HSE06 hybrid DFT run on SnSi2C3 (Imm2) (remark: doubtful: it includes the strain energy of another functional's geometry) finished: ΔE_mix vs. F-43m SiC and F-43m SnC = 56.82 meV atom⁻¹